ruthenium (space group P63/mmc, No. 194), Hf substituting for Ru at the I2 intrinsic stacking fault on (0001)
functional: r2SCAN
remark: this method missed its lab check
change in fault energy per 1% of sites, estimated for a dilute random solid solution: -28.3 mJ/m²

amorphous InGaZnO4 quenched at 3 K/ps, Zn atom (bonded to 4 O; 3.82 Å from the defect) (the lower in coupling of 2 such) at an O vacancy holding two H (charge 0; as two H on metals; the missing O was bonded to 2 In, 1 Ga and 1 Zn; nearest metals Ga at 1.7 Å, Zn at 2.0 Å, In at 2.2 Å, In at 2.6 Å and Zn at 3.3 Å)
functional: LAK on r2SCAN geometries
remark: such values missed their lab check; a learned potential made the glass
C_Q(⁶⁷Zn): -16.3 MHz

Dy2O3 (space group Ia-3), interstitial Mo
functional: r2SCAN
Q_Bader(Mo), q = +6: 2.76 e
Q_Bader(Mo), q = +5: 2.46 e
Q_Bader(Mo), q = +4: 2.12 e
Q_Bader(Mo), q = +3: 1.73 e
Q_Bader(Mo), q = +2: 1.33 e
Q_Bader(Mo), q = +1: 0.95 e

α-quartz silica (space group P3221, No. 154), V_O-Mg_Si pair, charge +1, spin 1/2, about C1 symmetry, nucleus: O with 2 Si at 1.60 to 1.63 Å, 2.51 Å from the atom with the most spin
functional: r2SCAN on HSE06 geometries
remark: HSE06, which gave the structure, may spread the hole too far; in a test radical the isotropic part was over 25% off the all-electron value
¹⁷O isotropic hyperfine coupling constant: -5.68 MHz
electron–nuclear dipolar coupling constant T for ¹⁷O (A∥ = A_iso + 2T): -11.8 MHz

Si3Ge:N (P-4m2, 12.5% of Ge sites, [N] = 1.5×10²¹ cm⁻³), ordered alloy, periodic array of neutral dopants, at the undoped r2SCAN lattice, site symmetry m, no spin-orbit coupling
functional: LAK on r2SCAN geometries
remark: not checked against measurements; another form is close in energy, and other methods may prefer it
theoretical mean energy of the in-gap dopant band (majority spin, VBM = 0): 0.08 eV
theoretical minimum energy E_min of the impurity-derived majority-spin gap states (vs. VBM): -0.13 eV
theoretical top of the majority-spin in-gap impurity band relative to the VBM: 0.20 eV
in-gap impurity band filling (majority spin): 100 %
weight of the majority-spin in-gap impurity states on the N site: 12 %
contribution of the atoms neighboring N to the majority-spin in-gap impurity band: 36 %

hafnium oxide (space group Pca21, No. 29), V_O, lowest-energy structure taken separately for each charge
functional: DD-r2SCAN
remark: not checked against measurements
Ω_rel at q = 0: -2.0 Å^3
rate of change of formation energy with (001) in-plane biaxial tensile strain at charge 0: 11 meV/%
strain derivative of the defect formation energy under uniaxial tension along [100], charge state 0: 6 meV/%

Ir(CH2CHCH2)2* dissociation to Ir(CH2CHCH2)(CH2CHCH)* + H* at the (111) surface of iridium
functional: harmonic transition-state theory on RPBE//rev-vdW-DF2
remark: the barrier may be far too high, as the path may not begin at the reactant's lowest pose
log10(kf/s⁻¹) at 200 °C: 7.1
log10(kf/s⁻¹) at 300 °C: 8.1
log10(kf/s⁻¹) at 400 °C: 8.9
common logarithm of the rate constant of the back reaction in s⁻¹ per site, at 300 °C and unit coverages: 5.0

(010) surface of YF3, reaction Y(PMe3)* + 3 F* → Y vacancy + YF3(PMe3)(g) at a top Y atom (originally bonded to 8 F), surface area of 1.66 nm² per cell
functional: HSE06-D3(BJ)//r2SCAN+rVV10
remark: not checked against measurements
energy required for desorption of the etch product: 5.85 eV